Calculated properties

Q: What does r2SCAN on HSE06 geometries give for a C–Sb defect pair (C<sub>i</sub>–Sb<sub>Si</sub>) in silicon (charge 0, spin 1/2, about Cs symmetry, nucleus: Si with 4 Si at 2.34 to 2.36 Å, 5.69 Å from the atom with the most spin, mean of 2 alike)?
A: The N↑ − N↓ in the atom's Voronoi cell is 0.011 electrons.